crystal; system; theory; remark; indium-115 quadrupolar coupling C_Q [MHz]; EFG asymmetry parameter η
amorphous InGaZnO4 (cooled at 3 K/ps); "In atom (with a share of the trapped electrons; neighbours O at 2.07, 2.14, 2.20, 2.28 and 2.43 Å; nearest metal In at 2.85 Å; 1.89 Å from the defect) at an O vacancy holding one H (charge -1; as H on metal; the missing O was bonded to 3 In; nearest metals In at 1.9 Å, In at 1.9 Å, In at 2.0 Å, Zn at 2.9 Å and Ga at 3.5 Å)"; r2SCAN meta-GGA; "such values missed their lab check, which had only other elements; a learned potential made the glass; metals trap two of the electrons, and in HSE06 such forms are almost never as stable as charge +1; includes a lasting rearrangement of the glass; the sign means little, as η is near 1"; 119; 0.93